Computed values

Crystal  Space group  Method  Result
CsCu3S2  P-3m1  r2SCAN+rVV10  hole effective mass mh* in the (001) plane 0.71 m₀; mh* along c 2.2 m₀
TlVW₂O₈  P3̄m1  r2SCAN+U  hole effective mass mh* in the (001) plane 4.1 m₀
C4H16N2O8S2Zn  C2/m  r2SCAN+rVV10  m*h,b 19 m₀; a-axis hole effective mass 32 m₀
Ag₂CdSnS₄  I4̄2m  r2SCAN+rVV10  hole effective mass mh* in the (001) plane 0.84 m₀; mh* along c 0.88 m₀
NaTlB2Br8  R-3  r2SCAN+rVV10  hole effective mass mh* in the (001) plane 7.6 m₀; mh* along c 4.2 m₀
CuNiF₅  Immm  r2SCAN+U  mh* along c 2.6 m₀; m*h,b 18 m₀
Gd₂HgO₄  C2/m  r2SCAN meta-GGA  hole band mass in a direction inclined at 8° to [100] 3.7 m₀; m*h,b 5.7 m₀; m* of holes at 8° from the normal to (001) 11 m₀
Mn3PdO8  R-3m  r2SCAN+U+rVV10  hole effective mass mh* in the (001) plane 3.7 m₀; mh* along c 4.5 m₀
Al2CO  Pna21  r2SCAN meta-GGA  mh* along c 0.76 m₀; m*h,b 2.0 m₀; a-axis hole effective mass 2.1 m₀
Cs₂Ga₆Ge₃Te₁₄  P3̄m1  r2SCAN+rVV10  hole effective mass mh* in the (001) plane 0.77 m₀; mh* along c 2.5 m₀
C14H16N2O6Zn  P21/c  r2SCAN+rVV10  hole effective mass at 8° from the a* axis 2.9 m₀; m*h,b 7.4 m₀; hole effective mass at 8° from the c axis 8.3 m₀
Rb(O₂)₃  C2/c  r2SCAN meta-GGA  hole band mass in a direction inclined at 6° to [100] 3.2 m₀; m* of holes at 6° from the normal to (001) 21 m₀
CsYCdF₆  Imma  r2SCAN meta-GGA  a-axis hole effective mass 1.0 m₀; mh* along c 15 m₀; m*h,b 24 m₀
Tl₃Cr₂Cl₉  P6₃/mmc  r2SCAN+U+rVV10  hole effective mass mh* in the (001) plane 5.8 m₀; mh* along c 9.8 m₀
SrMg₃SnN₄  Cm  r2SCAN meta-GGA  m*h,b 0.57 m₀; hole band mass in a direction inclined at 6° to [100] 6.7 m₀; m* of holes at 6° from the normal to (001) 42 m₀
K₂Pb₃Br₈  C2/m  r2SCAN+rVV10  hole band mass in a direction inclined at 6° to [100] 2.2 m₀; m*h,b 2.5 m₀; m* of holes at 6° from the normal to (001) 4.2 m₀